1. Nb (Im-3m), substitutional Hf on the Nb site at the 1/2⟨111⟩ screw dislocation, 1/2⟨111⟩ dislocation, line along ⟨111⟩, one defect every 8.5 Å along the dislocation: GGA-PBEsol distance between Hf and its closest neighboring atom in the bulk 2.88 angstrom, Löwdin charge of Hf in the bulk -0.03 e